When a silicon vacancy in zinc-blende GeSi (an ordered alloy, net spin 2 μB at charge 0 and 3 μB at charge -1, in a metastable form at charge 0) is calculated with DFT-r2SCAN (remark: the spin is unsure; such values missed their lab check), the emission FWHM at 0 K for electron capture in charge state 0 is 0.06 eV and the full width at half maximum of the emission band at 0 K for hole capture at charge -1 is 0.04 eV.
When a palladium-for-silicon substitution in β-N4Si3 (net spin 2 μB at charge -2 and 1 μB at charge -3) is calculated with DD-r2SCAN (remark: such values missed their lab check), the emission FWHM at 0 K for electron capture in charge state -2 is 0.41 eV and the full width at half maximum of the emission band at 0 K for hole capture at charge -3 is 0.51 eV.
We ran HISS on a boron interstitial in baddeleyite-type HfO2 (net spin 0 μB at charge -1 and 1 μB at charge -2) (remark: one charge is never the lowest (negative U); the host also self-traps holes; such values missed their lab check) and found that its full width at half maximum of the emission band at 0 K for hole capture at charge -2 is 0.58 eV.
When a silver-for-gallium substitution in alpha-GaN (net spin 1 μB at charge -1 and 0 μB at charge -2, in a metastable form at charge -1) is calculated with DD-r2SCAN (remark: such values missed their lab check), the emission FWHM at 0 K for electron capture in charge state -1 is 0.40 eV and the full width at half maximum of the emission band at 0 K for hole capture at charge -2 is 0.38 eV.
We ran HISS on a vanadium-for-silicon substitution in quartz (O2Si) (P3221) (net spin 0 μB at charge +1 and 1 μB at charge 0) (remark: such values missed their lab check) and found that its emission FWHM at 0 K for electron capture in charge state +1 is 0.72 eV and its full width at half maximum of the emission band at 0 K for hole capture at charge 0 is 0.70 eV.
We ran DFT-HSE06 on a gallium-for-phosphorus substitution in zinc-blende InP (net spin 2 μB at charge 0 and 1 μB at charge -1) (remark: the spin is unsure; such values missed their lab check) and found that its full width at half maximum of the emission band at 0 K for hole capture at charge -1 is 0.15 eV.
When interstitial silicon in 4H-CSi (P63mc) (net spin 1 μB at charge +3 and 0 μB at charge +2) is calculated with HISS (remark: one charge is never the lowest (negative U); such values missed their lab check), the emission FWHM at 0 K for electron capture in charge state +3 is 0.41 eV and the full width at half maximum of the emission band at 0 K for hole capture at charge +2 is 0.45 eV.
We ran DD-r2SCAN on N on O's site in beta-Ga2O3 (C2/m) (on the O site with 3 Ga neighbours at a mean 1.87 Å, net spin 1 μB at charge 0 and 0 μB at charge -1, in a metastable form at charge -1) (remark: the host also self-traps holes; such values missed their lab check) and found that its full width at half maximum of the emission band at 0 K for hole capture at charge -1 is 0.57 eV.
When an osmium-for-zirconium substitution in monoclinic O2Zr (P21/c) (net spin 3 μB at charge +1 and 2 μB at charge 0) is calculated with DFT-HSE06 (remark: such values missed their lab check), the emission FWHM at 0 K for electron capture in charge state +1 is 0.52 eV.
When a nitrogen vacancy in w-AlN (net spin 0 μB at charge +1 and 1 μB at charge 0) is calculated with DD-r2SCAN (remark: such values missed their lab check), the emission FWHM at 0 K for electron capture in charge state +1 is 0.52 eV and the full width at half maximum of the emission band at 0 K for hole capture at charge 0 is 0.58 eV.
When Ni on Si's site in diamond cubic Si (Fd-3m) (net spin 0 μB at charge 0 and 1 μB at charge -1) is calculated with DD-r2SCAN (remark: the spin is unsure; such values missed their lab check), the emission FWHM at 0 K for electron capture in charge state 0 is 0.12 eV.
When a rhodium-for-aluminum substitution in alpha-Al2O3 (net spin 2 μB at charge +2 and 1 μB at charge +1) is calculated with DD-r2SCAN (remark: such values missed their lab check), the emission FWHM at 0 K for electron capture in charge state +2 is 0.71 eV.
When beryllium on a lattice site in cubic C (Fd-3m) (net spin 3 μB at charge +1 and 2 μB at charge 0) is calculated with HISS (remark: the spin is unsure; such values missed their lab check), the emission FWHM at 0 K for electron capture in charge state +1 is 0.50 eV.
We ran DD-r2SCAN on a sulfur-for-oxygen substitution in monoclinic GaInO4Zn (P2/m) (with its cations ordered, on the O site with 2 Ga + 2 Zn neighbours at a mean 2.03 Å, net spin 1 μB at charge +1 and 0 μB at charge 0, in a metastable form at charge 0) (remark: one charge is never the lowest (negative U); such values missed their lab check) and found that its emission FWHM at 0 K for electron capture in charge state +1 is 0.45 eV and its full width at half maximum of the emission band at 0 K for hole capture at charge 0 is 0.39 eV.
When a gallium-vacancy complex in diamond-cubic Ge (Fd-3m) (net spin 0 μB at charge -1 and 1 μB at charge -2) is calculated with HISS (remark: the spin is unsure; such values missed their lab check), the emission FWHM at 0 K for electron capture in charge state -1 is 0.08 eV and the full width at half maximum of the emission band at 0 K for hole capture at charge -2 is 0.05 eV.
We ran DFT-r2SCAN on a ruthenium-for-gallium substitution in ZB AsGa (net spin 1 μB at charge 0 and 2 μB at charge -1) (remark: the spin is unsure; such values missed their lab check) and found that its full width at half maximum of the emission band at 0 K for hole capture at charge -1 is 0.11 eV.
When Zn on La's site in hexagonal La2O3 (P-3m1) (net spin 1 μB at charge 0 and 0 μB at charge -1) is calculated with DD-r2SCAN (remark: the same atoms are lower as another defect; such values missed their lab check), the emission FWHM at 0 K for electron capture in charge state 0 is 0.47 eV.